Computed values

r2SCAN+rVV10 predicts that a loss peak (mostly the O-H stretch of weakly hydrogen-bonded OH bonded to Si; the lower in wavenumber of 2 such) in the infrared difference spectrum (after less before, reacting groups only, field normal to the surface, 20 cm-1 line width) of the step O-H* + HfCp2Me2 → O-Hf(C5H5)2Me* + CH4 on SiO2(101) (α-cristobalite, 4.9 single silanols/nm²) (1.6 nm² supercell) (remark: not checked against measurements; the product may have lower forms) has an equivalent single-line IR intensity of the bleach (peak-height basis, per cell) of 34 km/mol.